Calculated properties

With r2SCAN+rVV10, we obtain for hexafluoroacetylacetone (enol) adsorbed on Si(111), with one Cl on each top Si atom (intact molecule, surface coverage 0.87 nm^-2) a shortest nonbonded distance from adsorbate O to surface Cl of 3.24 Å.